DFT results

1. B2 RuAl (Pm-3m): LDA bulk modulus B 232 GPa; vs experiment: bulk modulus 208 GPa
2. α-cristobalite SiO2 (P4_12_12, tetragonal): LDA bulk modulus B 22 GPa; vs experiment: bulk modulus 16.4 GPa (α-cristobalite, 298 K, adiabatic, Voigt-Reuss-Hill average)
3. AgNiSe2S2 (P2/m, monoclinic): PET-OMat-S (machine-learned potential) bulk modulus B 72 GPa
4. hexagonal CdTe: PBEsol+D3(BJ) bulk modulus B 48 GPa; vs experiment: CdTe (4-coordinated): bulk modulus 42 GPa
5. TiHf3C3N (R3m): SevenNet-0 (machine-learned potential) bulk modulus B 255 GPa
6. P3Se2S (P-3m1, trigonal): PET-MAD-S 1.6 (machine-learned potential) bulk modulus B 85 GPa
7. α-ZrNCl (Pmmn): MACE-MPA-0+D3(BJ) (machine-learned potential) bulk modulus B 35 GPa
8. Heusler LiPd2Ge (Fm-3m): SevenNet-l3i5 (machine-learned potential) bulk modulus B 124 GPa
9. La2I3Br3 (P-6, hexagonal): PET-MAD-S 1.6 (machine-learned potential) bulk modulus B 27 GPa
10. PdCd3 (Pm-3m): PBE bulk modulus B 83 GPa
11. cubic perovskite ZrPbO3: r2SCAN bulk modulus B 171 GPa; vs experiment: ZrPbO3 (orthorhombic (I), Pbam): bulk modulus 154 GPa (Birch-Murnaghan fit with K' fixed at 4, high-pressure X-ray diffraction)
12. Bi2AlGa (P-4m2, tetragonal), on the lattice of GaAlSb2: PBE bulk modulus B 58 GPa